DFT results

Crystal  Space group  Theory  Remark  Alloy formation energy referenced to the Fm-3m phases of iron and copper [meV/atom]
CuFe  P4/mmm  PW91  doubtful: the cell and its end members may not have kept one structure  17.49